gaseous WS⁺, quartet, cation of: tungsten monosulfide by ωB97X-D3(BJ) => stockholder (Hirshfeld) charge on W 0.87 e, stockholder (Hirshfeld) charge on S 0.13 e, Hirshfeld ρs(W) 3.24, Hirshfeld ρs(S) -0.24
gaseous WF5(NHMe)⁻, doublet, anion of: pentafluoro(methylamido)tungsten by ωB97X-D3(BJ) => stockholder (Hirshfeld) charge on W 0.65 e, least positive fluorine partial atomic charge (Hirshfeld) -0.35 e, most positive Hirshfeld charge on a single F atom -0.26 e, Hirshfeld charge on the methylamido ligand -0.19 e, Hirshfeld ρs(W) 0.79, lowest Hirshfeld spin population on a single F atom 0.00
gaseous WMe3⁻, triplet, anion of: trimethyltungsten by ωB97X-D3(BJ) => stockholder (Hirshfeld) charge on W -0.01 e, Hirshfeld fragment charge per coordinated methyl group -0.33 e, Hirshfeld ρs(W) 1.89, Hirshfeld spin density on each methyl ligand 0.04
gaseous WO(OMe)2, name: dimethoxooxotungsten by ωB97X-D3(BJ) => stockholder (Hirshfeld) charge on W 0.52 e, partial charge (Hirshfeld) of the lone O on central W -0.35 e, Hirshfeld charge per OMe ligand -0.08 e
gaseous WClBr4⁺, singlet, cation of: tetrabromochlorotungsten by ωB97X-D3(BJ) => stockholder (Hirshfeld) charge on W 0.53 e, stockholder (Hirshfeld) charge on Cl 0.01 e, least positive bromine partial atomic charge (Hirshfeld) 0.08 e, most positive Hirshfeld charge on a single Br atom 0.12 e
gaseous WF5(NEtMe), name: (ethylmethylamido)pentafluorotungsten by ωB97X-D3(BJ) => stockholder (Hirshfeld) charge on W 0.89 e, least positive fluorine partial atomic charge (Hirshfeld) -0.22 e, most positive Hirshfeld charge on a single F atom -0.20 e, Hirshfeld fragment charge q(NEtMe) 0.10 e
gaseous WO2Br2⁺, doublet, cation of: dibromodioxotungsten by ωB97X-D3(BJ) => stockholder (Hirshfeld) charge on W 0.83 e, least positive oxygen partial atomic charge (Hirshfeld) -0.13 e, most positive Hirshfeld charge on a single O atom -0.03 e, Hirshfeld charge q(Br) per atom 0.16 e, Hirshfeld ρs(W) -0.10, lowest Hirshfeld spin population on a single O atom 0.25
gaseous WCl2(NH2)⁻, triplet, anion of: amidodichlorotungsten by ωB97X-D3(BJ) (remark: a ground state's spin is unsure) => stockholder (Hirshfeld) charge on W -0.12 e, Hirshfeld charge q(Cl) per atom -0.34 e, sum of Hirshfeld atomic charges in the amido ligand -0.20 e, Hirshfeld ρs(W) 1.79, Hirshfeld atomic spin population of each Cl 0.08, net spin population on the amido moiety in the Hirshfeld scheme 0.05
gaseous W(CO)5⁻, doublet, anion of: pentacarbonyltungsten by ωB97X-D3(BJ) => stockholder (Hirshfeld) charge on W -0.07 e, lowest CO ligand charge (Hirshfeld) -0.22 e, highest net charge on an individual carbonyl ligand from Hirshfeld population analysis -0.18 e, Hirshfeld ρs(W) 0.37, Hirshfeld spin population per carbonyl ligand (minimum value) -0.06, maximum Hirshfeld spin population on a single CO ligand 0.17
gaseous W(CO)5(CNMe)⁺, doublet, cation of: pentacarbonyl(methyl isocyanide)tungsten by ωB97X-D3(BJ) => stockholder (Hirshfeld) charge on W 0.15 e, lowest CO ligand charge (Hirshfeld) 0.10 e, highest net charge on an individual carbonyl ligand from Hirshfeld population analysis 0.12 e, Hirshfeld charge on the methyl isocyanide ligand 0.33 e, Hirshfeld ρs(W) 0.63, Hirshfeld spin population per carbonyl ligand (minimum value) 0.05
gaseous WSCl3⁺, singlet, cation of: trichlorosulfidotungsten by ωB97X-D3(BJ) => stockholder (Hirshfeld) charge on W 0.62 e, stockholder (Hirshfeld) charge on S 0.11 e, Hirshfeld charge q(Cl) per atom 0.09 e
gaseous WHF3, name: trifluorohydridotungsten by ωB97X-D3(BJ) => stockholder (Hirshfeld) charge on W 0.72 e, stockholder (Hirshfeld) charge on H -0.07 e, Hirshfeld charge q(F) per atom -0.21 e, Hirshfeld ρs(W) 1.69, Hirshfeld ρs(H) 0.03, Hirshfeld atomic spin population of each F 0.09
gaseous WF6(NHMe2), name: (dimethylamine)hexafluorotungsten by ωB97X-D3(BJ) => stockholder (Hirshfeld) charge on W 0.91 e, least positive fluorine partial atomic charge (Hirshfeld) -0.20 e, most positive Hirshfeld charge on a single F atom -0.19 e, Hirshfeld charge on the dimethylamine ligand 0.28 e
gaseous WOCl4(NCMe)⁺, doublet, cation of: (acetonitrile)tetrachlorooxotungsten by ωB97X-D3(BJ) => stockholder (Hirshfeld) charge on W 0.68 e, stockholder (Hirshfeld) charge on O -0.18 e, least positive chlorine partial atomic charge (Hirshfeld) 0.02 e, most positive Hirshfeld charge on a single Cl atom 0.09 e, Hirshfeld charge on the acetonitrile ligand 0.28 e, Hirshfeld ρs(W) 0.01
gaseous WCl5(OiPr), name: pentachloro(isopropoxo)tungsten by ωB97X-D3(BJ) => stockholder (Hirshfeld) charge on W 0.62 e, least positive chlorine partial atomic charge (Hirshfeld) -0.15 e, most positive Hirshfeld charge on a single Cl atom -0.12 e, net Hirshfeld charge on the OiPr ligand 0.08 e
gaseous W(OMe)3⁻, triplet, anion of: trimethoxotungsten by ωB97X-D3(BJ) => stockholder (Hirshfeld) charge on W 0.09 e, Hirshfeld charge per OMe ligand -0.36 e, Hirshfeld ρs(W) 1.78, Hirshfeld α − β electron population on each methoxo ligand 0.07